{"formula": "monoclinic hafnium oxide", "case": "iridium in an interstitial position (Irᵢ), charge 0, spin 1/2, about C1 symmetry, nucleus: Hf with 7 O at 2.09 to 2.27 Å and 1 Ir at 2.55 Å, 2.55 Å from the atom with the most spin", "xc": "DFT-HSE06", "remark": "hardly checked against measurements for such a metal; this charge is never the stable one; the isotropic part lacks core polarization", "isotropic ¹⁷⁷Hf hyperfine coupling a [MHz]": 26.1, "axial ¹⁷⁷Hf hyperfine coupling b (A∥ = a + 2b) [MHz]": 4.97}